Simulation summary

At the transition-state theory on optB88-vdW//r2SCAN+rVV10 level, HfCl4 adsorbed on a full inhibitor layer of (dimethylamino)trimethylsilane (bound by SiMe3(NMe2) + H* → SiC3H9* + C2H7N; 2.5 per nm²), less one molecule per cell, on disordered RuO2/Ru(0001) with 3.8 OH nm⁻², a stand-in for ruthenium's native oxide (in-plane cell area 1.57 nm², pressure of the gas 10 Pa) (remark: not checked against measurements; its electronic state is in doubt; one patch of a glass that a learned potential made; with estimated vibrations) shows a log10 θ_mol,eq (fractional, non-reactive) at 250 °C of 0.0.
According to rev-vdW-DF2//PBE0-D3(BJ), the gas-phase reaction MoOBr → MoBr + O (remark: not checked against measurements) has a ΔrH(298 K) of 677.1 kJ/mol.
At the HISS level, an O vacancy holding two H in amorphous In-Ga oxide (In:Ga = 3:1) (mean over sites) (remark: a learned potential made the glass; not checked against measurements; in r2SCAN it would probably ionise first at some sites) shows a smallest activation energy for an elementary H jump between metal cations, charge state 0 of 0.88 eV.
According to binary-encounter-Bethe (BEB) theory on Hartree-Fock orbitals with an ωB97M-V threshold, gaseous SiClI3 (name: chlorotriiodosilane) (remark: not checked against measurements) has a total ionization cross section at an incident electron energy of 10 eV of 0.0906 Å², a total ionization cross section at an incident electron energy of 12 eV of 1.49 Å², a total ionization cross section at an incident electron energy of 15 eV of 5.00 Å², a total ionization cross section at an incident electron energy of 20 eV of 10.4 Å², a total ionization cross section at an incident electron energy of 30 eV of 16.6 Å² and a total ionization cross section at an incident electron energy of 50 eV of 20.3 Å².